First-principles data

Q: What does PBEsol ΔSCF on r2SCAN+rVV10 geometries give for a surface Hf atom (bonded to 6 O, and to Cl of the adsorbate; 1.0 Å below the adsorbate-free surface's top heavy atom) beside reacted TaCl5 (split into Cl4Ta (on Hf and O) and Cl (on Hf)) on bare monoclinic HfO2(001) (coverage 0.95 per nm²) (remark: its lab check passed, but had no case like this; the surface is metastable, as it has a lower form; other products may be lower; less sure for a transition metal in a compound)?
A: The binding energy offset of the hafnium 4f7/2 photoemission peak from the substrate's own peak is 0.31 eV.